{"formula": "LaNiBi2", "sg": "P4/nmm", "xc": "r²SCAN+rVV10", "interband ε2 (0.5 eV)": 92, "interband ε2 (0.75 eV)": 38, "interband ε2 (1 eV)": 22, "interband ε2 (1.25 eV)": 13, "interband ε2 (1.5 eV)": 11, "interband ε2 (2 eV)": 15}
{"formula": "Ag3Ga5", "sg": "Pmm2", "xc": "r²SCAN", "interband ε2 (3 eV)": 7.4, "interband ε2 (5 eV)": 2.6}
{"formula": "LaYCu2Ge2", "sg": "P-3m1", "xc": "r²SCAN", "interband ε2 (0.5 eV)": 12, "interband ε2 (0.75 eV)": 17, "interband ε2 (1 eV)": 30, "interband ε2 (1.25 eV)": 29, "interband ε2 (1.5 eV)": 26, "interband ε2 (2 eV)": 15}
{"formula": "Sr3In4Pb", "sg": "Cmcm", "xc": "r²SCAN", "interband ε2 (3 eV)": 14, "interband ε2 (5 eV)": 3.9}
{"formula": "Mn2Rh", "sg": "Cmcm", "xc": "r²SCAN", "interband ε2 (3 eV)": 23, "interband ε2 (5 eV)": 7.6}
{"formula": "ordered BaMg0.8Zn0.2", "sg": "P4/mmm", "xc": "r²SCAN", "interband ε2 (3 eV)": 7.1, "interband ε2 (5 eV)": 2.2}
{"formula": "Y4IrIn3", "sg": "P4/mmm", "xc": "r²SCAN", "interband ε2 (3 eV)": 12, "interband ε2 (5 eV)": 8.3}
{"formula": "Cu2GeTe2S", "sg": "Imm2", "xc": "r²SCAN", "interband ε2 (3 eV)": 7.6, "interband ε2 (5 eV)": 7.7}
{"formula": "Hf6N", "sg": "P-31m", "xc": "r²SCAN", "interband ε2 (0.5 eV)": 42, "interband ε2 (0.75 eV)": 48, "interband ε2 (1 eV)": 39, "interband ε2 (1.25 eV)": 26, "interband ε2 (1.5 eV)": 22, "interband ε2 (2 eV)": 20}
{"formula": "CsCl-type LiPd", "xc": "r²SCAN", "interband ε2 (0.5 eV)": 0.03, "interband ε2 (0.75 eV)": 0.01, "interband ε2 (1 eV)": 0.14, "interband ε2 (1.25 eV)": 5.7, "interband ε2 (1.5 eV)": 12, "interband ε2 (2 eV)": 14}
{"formula": "La3SbPN", "sg": "P21/m", "xc": "r²SCAN+rVV10", "interband ε2 (3 eV)": 8.5, "interband ε2 (5 eV)": 7.1}
{"formula": "Ca3MgCu2", "sg": "C2/m", "xc": "r²SCAN", "interband ε2 (0.5 eV)": 104, "interband ε2 (0.75 eV)": 41, "interband ε2 (1 eV)": 22, "interband ε2 (1.25 eV)": 13, "interband ε2 (1.5 eV)": 11, "interband ε2 (2 eV)": 7.0}
{"formula": "Ca2LaNi4Ga2", "sg": "C2/m", "xc": "r²SCAN", "interband ε2 (0.5 eV)": 75, "interband ε2 (0.75 eV)": 40, "interband ε2 (1 eV)": 28, "interband ε2 (1.25 eV)": 20, "interband ε2 (1.5 eV)": 18, "interband ε2 (2 eV)": 15}
{"formula": "Pu2N2Te", "sg": "I4/mmm", "xc": "r²SCAN", "interband ε2 (0.5 eV)": 22, "interband ε2 (0.75 eV)": 19, "interband ε2 (1 eV)": 13, "interband ε2 (1.25 eV)": 16, "interband ε2 (1.5 eV)": 14, "interband ε2 (2 eV)": 6.7}
{"formula": "Sr2RhZn2", "sg": "C2/m", "xc": "r²SCAN", "interband ε2 (0.5 eV)": 70, "interband ε2 (0.75 eV)": 46, "interband ε2 (1 eV)": 29, "interband ε2 (1.25 eV)": 20, "interband ε2 (1.5 eV)": 16, "interband ε2 (2 eV)": 15}
{"formula": "Pt7Zn12", "sg": "Pbam", "xc": "r²SCAN", "interband ε2 (0.5 eV)": 65, "interband ε2 (0.75 eV)": 44, "interband ε2 (1 eV)": 23, "interband ε2 (1.25 eV)": 20, "interband ε2 (1.5 eV)": 13, "interband ε2 (2 eV)": 8.9}
{"formula": "LaPt2InSi", "sg": "P4/nmm", "xc": "r²SCAN", "interband ε2 (0.5 eV)": 80, "interband ε2 (0.75 eV)": 43, "interband ε2 (1 eV)": 22, "interband ε2 (1.25 eV)": 13, "interband ε2 (1.5 eV)": 11, "interband ε2 (2 eV)": 13}
{"formula": "Ti3SbN", "sg": "Cmcm", "xc": "r²SCAN", "interband ε2 (0.5 eV)": 68, "interband ε2 (0.75 eV)": 48, "interband ε2 (1 eV)": 41, "interband ε2 (1.25 eV)": 32, "interband ε2 (1.5 eV)": 25, "interband ε2 (2 eV)": 16}
{"formula": "YAu2Cd", "sg": "Fm-3m", "xc": "r²SCAN", "interband ε2 (0.5 eV)": 84, "interband ε2 (0.75 eV)": 49, "interband ε2 (1 eV)": 32, "interband ε2 (1.25 eV)": 18, "interband ε2 (1.5 eV)": 10, "interband ε2 (2 eV)": 5.6}
{"formula": "Sr2GeN2", "sg": "P4_2/mbc", "xc": "r²SCAN", "interband ε2 (0.5 eV)": 21, "interband ε2 (0.75 eV)": 7.0, "interband ε2 (1 eV)": 2.4, "interband ε2 (1.25 eV)": 0.82, "interband ε2 (1.5 eV)": 0.70, "interband ε2 (2 eV)": 2.2}
{"formula": "TbRuGe", "sg": "Pnma", "xc": "r²SCAN", "interband ε2 (0.5 eV)": 41, "interband ε2 (0.75 eV)": 29, "interband ε2 (1 eV)": 24, "interband ε2 (1.25 eV)": 27, "interband ε2 (1.5 eV)": 22, "interband ε2 (2 eV)": 17}
{"formula": "Sr2Pd3", "sg": "Immm", "xc": "r²SCAN", "interband ε2 (0.5 eV)": 46, "interband ε2 (0.75 eV)": 22, "interband ε2 (1 eV)": 19, "interband ε2 (1.25 eV)": 15, "interband ε2 (1.5 eV)": 13, "interband ε2 (2 eV)": 13}
{"formula": "Y4Cu2AuSb8", "sg": "I-42m", "xc": "r²SCAN", "interband ε2 (3 eV)": 16, "interband ε2 (5 eV)": 7.8}
{"formula": "La2Au4ZnGa3", "sg": "P-4m2", "xc": "r²SCAN", "interband ε2 (3 eV)": 8.4, "interband ε2 (5 eV)": 7.8}